Computed values

PBEsol on HSE06 geometries gives substitutional Ni (Ni$_{C}$) in cubic C [Fd-3m] (charge 0, spin 1, about C3v symmetry, nucleus: Ni with 4 C at 1.76 to 1.77 Å, part of the defect and with the most spin) (remark: transition-metal guests' couplings missed their lab check; the orbital term is left out, and may be large) an axial nickel-61 hyperfine coupling constant b (convention A∥ = a + 2b) of 36.5 MHz.